First-principles data

Compound	Space group	Functional	EFG V_zz (In) [×10²¹ V/m²]	η of the EFG at In	In quadrupolar coupling constant C_Q (absolute value) [MHz]	max. NQR freq. (In) [MHz]
Bi3InTa4O16	P1	DFT-r2SCAN	-8.34	0.77	156	24.6